DFT (PBE) run on trigonal zinc silicon nitride in P3m1, #156, +2.4% biaxial strain in the (0001) plane finished: energy relative to the unstrained structure = 13.82 meV per atom, average of the two in-plane principal stresses (tension taken as positive) = 8.359 GPa